First-principles data

optB88-vdW//r2SCAN+rVV10 predicts that the reaction Ru(dmbd)(CO)2* + H2 → Ru(dmbd)(CO)(H2)* + CO on amorphous MoO3 with 4.1 OH per nm² (a model of molybdenum's native oxide), carrying the product of Ru(dmbd)(CO)3 → Ru(dmbd)(CO)2* + CO (surface cell area 1.46 nm²) (remark: not checked against measurements; one patch of a glass that a learned potential made; the precursor's own reaction is doubtful) has a reaction energy (from the separated reactants to the separated products) of 1.30 eV. rev-vdW-DF2//r2SCAN+rVV10 gives the reaction MoCl5 → MoCl4* + Cl* at a full inhibitor layer of aniline (bound by aniline → C6H6N* + ½ H2; 3.9 per nm²) on bare Cu(100) (1.01 nm² cell) (remark: not checked against measurements; the inhibitors move aside, over an unknown barrier) a reaction energy (from the separated reactants to the adsorbed products) of -1.23 eV.